First-principles data

We ran DFT-PBEsol on orthorhombic Ge2CSe6 (space group C222, orthorhombic) and found that its ρ_calc is 3.963 g/cm3, its mean nearest-neighbor separation is 2.176 angstrom, its lattice parameter a is 6.317 angstrom, its b is 12.13 angstrom, its c-axis length is 6.904 angstrom and its Se-site bond distance averaged over the first neighbor shell is 2.198 angstrom.
We ran DFT-PBEsol on hexagonal AlV6SiC4 (space group P-6m2, hexagonal) and found that its ρ_calc is 5.391 g/cm3, its mean nearest-neighbor separation is 2.111 angstrom, its lattice parameter a is 2.892 angstrom, its c-axis length is 17.38 angstrom and its V-site bond distance averaged over the first neighbor shell is 2.030 angstrom.
When In4Ga2Sb3As3 (space group Cm) is calculated with DFT-PBEsol, the ρ_calc is 5.600 g/cm3, the mean nearest-neighbor separation is 2.616 angstrom, the lattice parameter a is 19.03 angstrom, the b is 4.348 angstrom, the c-axis length is 8.753 angstrom and the β (conventional cell) is 103.3 degrees.
When hexagonal Co4GeAs (space group P-6m2, hexagonal) is calculated with DFT-PBE, the ρ_calc is 9.136 g/cm3, the mean nearest-neighbor separation is 2.371 angstrom, the lattice parameter a is 3.985 angstrom, the c-axis length is 5.066 angstrom and the average As-site bond length (11 nearest neighbors) is 2.523 angstrom.